DFT results

formula & symmetry & case & theory & remark & surface energy [J/m²] \\
\hline
Cr2MnSe4 & C2/m & (1 0 0) slab & DFT (r2SCAN) & - & 0.6 \\
C2ReY2 & Pnma & (0 1 0) slab & DFT (r2SCAN) & - & 1.5 \\
B2O6SnZn & R-3 & (01-12) slab & DFT (r2SCAN) & - & 1.0 \\
tetragonal TlSe & I4/mcm & (100) surface & DFT (r2SCAN) & - & 0.2 \\
Cu2CdGeTe2Se2 & Fmm2 & (001) surface & r2SCAN+rVV10 & - & 0.5 \\
B2Ru3Y & P6/mmm & (20-21) slab & DFT (PBEsol) & - & 2.5 \\
B4CrHf & Cmmm & (2 2 1) slab & DFT (r2SCAN) & - & 2.5 \\
Hf2CuSi2 & P4/mbm & (221) surface & DFT (r2SCAN) & - & 1.9 \\
Cs4ORb2 & P2_1/m & (1 0 -1) slab & DFT (r2SCAN) & - & 0.1 \\
CdGa4Sb4Se & R3m & (11-23) slab & r2SCAN+rVV10 & - & 0.8 \\
Th2S3-type O3Ti2 & - & (1 0 0) slab & DFT (r2SCAN) & - & 1.7 \\
Bi2CaPd & P4/nmm & (1 0 2) slab & DFT (r2SCAN) & - & 0.6 \\
Li2SiTe4Zn & I-42m & (0 0 1) slab & DFT (r2SCAN) & - & 0.4 \\
NbTa & Pm-3m & (1 0 0) slab & DFT (r2SCAN) & - & 2.5 \\
Hg4STe3 & P-43m & (3 3 1) slab & DFT (r2SCAN) & - & 0.2 \\
I4Ta & C2/m & (2 1 -1) slab & r2SCAN+rVV10 & perhaps lowered by a distortion & 0.3 \\
Al2Ca3O12Si3 & Ia-3d & (1 0 0) slab & DFT (r2SCAN) & - & 1.8 \\
Ag3CaGa2 & Cmmm & (0 4 1) slab & DFT (r2SCAN) & - & 1.0 \\
Mg2O8Ti3 & P6_3mc & (11-20) slab & DFT (r2SCAN) & - & 1.4 \\
HfNbInC & P63mc & (0001) surface & DFT (r2SCAN) & - & 1.9 \\
Bi4La2O9 & C2 & (1 0 0) slab & r2SCAN+rVV10 & may be polar & 0.8 \\
Co5Ga4Mn & P4/mmm & (1 1 0) slab & DFT (r2SCAN) & - & 1.7 \\
TaNbB & Cmcm & (010) surface & r2SCAN+rVV10 & - & 3.6 \\
BaP2Si & C2/c & (1 0 -1) slab & DFT (r2SCAN) & - & 0.7 \\
BeCaO2 & P2_12_12_1 & (1 0 0) slab & DFT (r2SCAN) & - & 0.9 \\
CNTi2 & R-3m & (10-14) slab & DFT (r2SCAN) & - & 1.6 \\
InSn2Te3 & P-3m1 & (10-11) slab & r2SCAN+rVV10 & - & 0.4 \\
AsBaIn & P4/nmm & (2 1 0) slab & r2SCAN+rVV10 & - & 0.5 \\
Fe2NiB & I-4 & (211) surface & DFT (r2SCAN) & - & 2.6 \\
YZnAsO & P4/nmm & (103) surface & r2SCAN+rVV10 & may be polar & 1.1 \\
Al3RhTb2 & R-3m & (21-31) slab & DFT (r2SCAN) & - & 1.5 \\
In2Si2O7 & P21/c & (010) surface & DFT (r2SCAN) & - & 1.1 \\